Calculated properties

Q: What does DD-r2SCANH give for Cu_{Mg} in KMg4Sb3 in P4/mmm, #123 (1 out of 16)?
A: The computed widest band gap in the vicinity of the Fermi level is 0.734 eV and the largest on-site spin moment is 0.238 μ_B.

Task: estimate the r2SCAN result for Ga_{Si} in BaCa2MgSi2O8 in P-3, #147 (1 out of 6).
Answer: computed widest band gap in the vicinity of the Fermi level 5.680 eV and computed E_gap (HOMO-LUMO) 0.000 eV

Task: estimate the HSE06 result for C substituting for Ga (site 1 of 3) in Ga7Te10 in R32 (1 in 14).
Answer: computed widest band gap in the vicinity of the Fermi level 0.776 eV and computed E_gap (HOMO-LUMO) 0.000 eV

Task: estimate the HSE06 result for neutral V_{N} (site 4 of 5) in ordered In0.2Ga0.8N in Cm, #8 (30-atom simulation cell).
Answer: computed widest band gap in the vicinity of the Fermi level 2.711 eV and computed E_gap (HOMO-LUMO) 0.000 eV
In the lab, In0.2Ga0.8N (alloy, P63mc) shows a band gap of 2.4 eV (film, 298 K, n-type, corrected for Fermi energy using interpolated electron mass, resonant Raman scattering).

Q: What does r2SCAN+rVV10 give for Cr_{Al} (6-fold site) in andalusite (Al2SiO5) (1 out of 8)?
A: The computed widest band gap in the vicinity of the Fermi level is 3.103 eV and the computed E_gap (HOMO-LUMO) is 3.103 eV.
In experiments on undoped Al2SiO5 (andalusite, Pnnm), the band gap is 9.2 eV (300 K, normal-incidence specular reflectance).

Task: estimate the HSE06 result for neutral V_{Al} in ScNiAlO4 in Imma, #74 (28-atom simulation cell) (remark: not the ground state).
Answer: computed widest band gap in the vicinity of the Fermi level 1.397 eV, total magnetization of the cell 5 μ_B and largest on-site spin moment 1.428 μ_B

Task: estimate the DD-PBE0 result for ordered In0.25Al0.75N in P21, #4.
Answer: computed widest band gap in the vicinity of the Fermi level 4.192 eV and computed E_gap (HOMO-LUMO) 4.192 eV

Task: estimate the HSE06 result for Ba4PbSeI2 in P2/m, #10.
Answer: computed widest band gap in the vicinity of the Fermi level 0.234 eV and computed E_gap (HOMO-LUMO) 0.234 eV

Q: What does HSE06 give for InGaB2As4 in P1?
A: The computed widest band gap in the vicinity of the Fermi level is 0.833 eV and the computed E_gap (HOMO-LUMO) is 0.833 eV.

Q: What does HSE06 give for Cs_{K} in KLa2TaO6 in R3, #146 (1 out of 4)?
A: The computed widest band gap in the vicinity of the Fermi level is 5.186 eV and the computed E_gap (HOMO-LUMO) is 5.186 eV.

Q: What does TM give for Sb_{S} in Ba3SSe2 in C2/c, #15 (1 out of 6)?
A: The computed widest band gap in the vicinity of the Fermi level is 0.999 eV and the computed E_gap (HOMO-LUMO) is 0.000 eV.

Q: What does DD-PBE0 give for neutral V_{H} in Ba4N2HBr in R-3m, #166 (32-atom simulation cell)?
A: The computed widest band gap in the vicinity of the Fermi level is 1.296 eV, the computed E_gap (HOMO-LUMO) is 1.296 eV, the total magnetization of the cell is 1 μ_B and the largest on-site spin moment is 0.037 μ_B.